Simulation summary

We ran PBEsol on Co (cobalt) in P6_3/mmc, #194 ((0001)[1-100] shear loading, all other σij = 0) and found that its shortest Co-Co distance (among the unstrained crystal's neighbours, at the highest stress) is 2.37 Å and its longest Co-Co distance (among the unstrained crystal's neighbours, at the highest stress) is 2.62 Å.